Calculated properties

Task: estimate the DFT-HSE06 result for wurtzite LaN (P6_3mc, no. 186).
Answer: calculated smallest direct gap 2.452 eV

Q: What does DD-RSH-CAM give for TiZrSnS6 (Cm, no. 8)?
A: The calculated smallest direct gap is 1.759 eV.